| compound | symmetry | method | result |
|---|---|---|---|
| Li₂Mn₂As₂H | I4/mmm, no. 139 | DFT-r2SCAN | EFG tensor eigenvalue Vzz for Li -0.04 ×10²¹ V/m²; EFG asymmetry parameter η at the Li site 0.00; magnitude of the Li quadrupole coupling constant 0.039 MHz; position of the highest-frequency peak in the lithium NQR spectrum 0.020 MHz; EFG tensor eigenvalue Vzz for Mn -3.47 ×10²¹ V/m²; EFG asymmetry parameter η at the Mn site 0.13 |
| Ca₁₀Bi₃Sb₃ | P-62m, no. 189 | r2SCAN+rVV10 | EFG tensor eigenvalue Vzz for Bi 13.2 ×10²¹ V/m²; EFG asymmetry parameter η at the Bi site 0.65; magnitude of the Bi quadrupole coupling constant 134 MHz; position of the highest-frequency peak in the bismuth NQR spectrum 21.6 MHz; EFG tensor eigenvalue Vzz for Sb 4.86 ×10²¹ V/m²; EFG asymmetry parameter η at the Sb site 0.88 |
| Hf₆NbBi₂ | P-62m, no. 189 | DFT-r2SCAN | EFG tensor eigenvalue Vzz for Nb 5.19 ×10²¹ V/m²; EFG asymmetry parameter η at the Nb site 0.00; magnitude of the Nb quadrupole coupling constant 40.2 MHz; position of the highest-frequency peak in the niobium NQR spectrum 6.70 MHz; EFG tensor eigenvalue Vzz for Bi -1.60 ×10²¹ V/m²; EFG asymmetry parameter η at the Bi site 0.00 |
| Ca₂Mg₃Al | R-3m, no. 166 | DFT-r2SCAN | EFG tensor eigenvalue Vzz for Ca -0.81 ×10²¹ V/m²; EFG asymmetry parameter η at the Ca site 0.00; magnitude of the Ca quadrupole coupling constant 0.803 MHz; position of the highest-frequency peak in the calcium NQR spectrum 0.172 MHz; EFG tensor eigenvalue Vzz for Mg -0.24 ×10²¹ V/m²; EFG asymmetry parameter η at the Mg site 0.71 |
| Ca(HF)(AsF₆)₂ | P2₁/c, no. 14 | DFT-r2SCAN | EFG tensor eigenvalue Vzz for Ca 1.32 ×10²¹ V/m²; EFG asymmetry parameter η at the Ca site 0.58; magnitude of the Ca quadrupole coupling constant 1.30 MHz; position of the highest-frequency peak in the calcium NQR spectrum 0.269 MHz; EFG tensor eigenvalue Vzz for H 4.26 ×10²¹ V/m²; EFG asymmetry parameter η at the H site 0.01 |
| CrRh₃ | P6₃/mmc, no. 194 | DFT-r2SCAN | EFG tensor eigenvalue Vzz for Cr -0.05 ×10²¹ V/m²; EFG asymmetry parameter η at the Cr site 0.00; magnitude of the Cr quadrupole coupling constant 0.169 MHz; position of the highest-frequency peak in the chromium NQR spectrum 0.085 MHz; EFG tensor eigenvalue Vzz for Rh -0.89 ×10²¹ V/m²; EFG asymmetry parameter η at the Rh site 0.77 |
| Y₂ScCu₄Si₄ | Immm, no. 71 | DFT-r2SCAN | EFG tensor eigenvalue Vzz for Cu -2.44 ×10²¹ V/m²; EFG asymmetry parameter η at the Cu site 0.58; magnitude of the Cu quadrupole coupling constant 13.0 MHz; position of the highest-frequency peak in the copper NQR spectrum 6.85 MHz |
| LaPd₈Au₄ | I4/mmm, no. 139 | DFT-r2SCAN | EFG tensor eigenvalue Vzz for La -0.41 ×10²¹ V/m²; EFG asymmetry parameter η at the La site 0.00; magnitude of the La quadrupole coupling constant 2.03 MHz; position of the highest-frequency peak in the lanthanum NQR spectrum 0.435 MHz |
| Rh₂PdSi | P4/mmm, no. 123 | DFT-r2SCAN | EFG tensor eigenvalue Vzz for Si -1.54 ×10²¹ V/m²; EFG asymmetry parameter η at the Si site 0.00 |
| La₂ZnSb₄ | P-4m2, no. 115 | r2SCAN+rVV10 | EFG tensor eigenvalue Vzz for La -5.02 ×10²¹ V/m²; EFG asymmetry parameter η at the La site 0.81; magnitude of the La quadrupole coupling constant 25.0 MHz; position of the highest-frequency peak in the lanthanum NQR spectrum 4.99 MHz; EFG tensor eigenvalue Vzz for Zn 1.12 ×10²¹ V/m²; EFG asymmetry parameter η at the Zn site 0.00 |
| Rh₂PtIn | I4/mmm, no. 139 | DFT-r2SCAN | EFG tensor eigenvalue Vzz for Rh 1.16 ×10²¹ V/m²; EFG asymmetry parameter η at the Rh site 0.00; EFG tensor eigenvalue Vzz for In -2.52 ×10²¹ V/m²; EFG asymmetry parameter η at the In site 0.00; magnitude of the In quadrupole coupling constant 47.0 MHz; position of the highest-frequency peak in the indium NQR spectrum 7.83 MHz |
| TaZn₅ | Cmmm, no. 65 | DFT-r2SCAN | EFG tensor eigenvalue Vzz for Ta 4.15 ×10²¹ V/m²; EFG asymmetry parameter η at the Ta site 0.85; magnitude of the Ta quadrupole coupling constant 318 MHz; position of the highest-frequency peak in the tantalum NQR spectrum 62.8 MHz |
| HfNb₂Sn | P4/mmm, no. 123 | DFT-r2SCAN | EFG tensor eigenvalue Vzz for Hf -27.5 ×10²¹ V/m²; EFG asymmetry parameter η at the Hf site 0.00; magnitude of the Hf quadrupole coupling constant 2241 MHz; position of the highest-frequency peak in the hafnium NQR spectrum 480 MHz; EFG tensor eigenvalue Vzz for Nb -6.31 ×10²¹ V/m²; EFG asymmetry parameter η at the Nb site 0.74 |
| CoNi₅ | Cmmm, no. 65 | DFT-r2SCAN | EFG tensor eigenvalue Vzz for Co 2.52 ×10²¹ V/m²; EFG asymmetry parameter η at the Co site 0.42; magnitude of the Co quadrupole coupling constant 25.6 MHz; position of the highest-frequency peak in the cobalt NQR spectrum 5.39 MHz |
| FeTi₅N₆ | C2/m, no. 12 | DFT-r2SCAN | EFG tensor eigenvalue Vzz for Fe -2.04 ×10²¹ V/m²; EFG asymmetry parameter η at the Fe site 0.12 |
| Cs₂RbMo₃F₁₂ | R-3m, no. 166 | r2SCAN+U | EFG tensor eigenvalue Vzz for Cs -4.74 ×10²¹ V/m²; EFG asymmetry parameter η at the Cs site 0.00; magnitude of the Cs quadrupole coupling constant 0.393 MHz; position of the highest-frequency peak in the cesium NQR spectrum 0.084 MHz; EFG tensor eigenvalue Vzz for Rb 6.08 ×10²¹ V/m²; EFG asymmetry parameter η at the Rb site 0.00 |